## α-cristobalite SiO2(101) with 4.9 single silanols per nm², band of the Ru-O stretch of OH bonded to Ru (one mode per cell) at the reacting site after the step O-Ru(C5H5)* + H2O → O-Ru(OH)* + CpH (earlier: RuCp2 binds at O-H and loses Cp as CpH), 1.6 nm² cell
PBEsol results
remark: not checked against measurements; the product may have lower forms; less sure, as it couples to atoms that were held
infrared intensity per cell for polarization perpendicular to the surface: 23 km/mol